Within r²SCAN+rVV10, an Al-on-Pb substitution (AlPb) (site 2 of 3) in Pb3Sn2HgTe6 (Pm) (1 of 6 replaced) is found to have a substitutional energy of 0.39 eV.
An As-on-Te substitution (AsTe) (site 1 of 3) in Sc4STe5 (P-1) (1 of 15 replaced) was studied in WC (remark: doubtful: it includes the strain energy of another functional's geometry), where its substitutional energy equals 0.66 eV.